Calculated properties

Within isotropic Eliashberg theory in PBEsol, Ra$_3$Sr (space group Pm$\bar{3}$m) is found to have a superconducting transition temperature from isotropic Eliashberg theory of 0.0 K.